Computed values

Crystal	Case	Method	Remark	Activation barrier from the adsorbed reactant [eV]
reaction Al(acac)I2* → AlI2* + acac* on Al/Cu-terminated θ-CuAl2(101)	acac: acetylacetonate	RPBE//rev-vdW-DF2	the path may rise further; only an estimate, as no saddle converged; the reactant is unbound in this method, so this means little; the top lies below the separated reactants or products	-0.28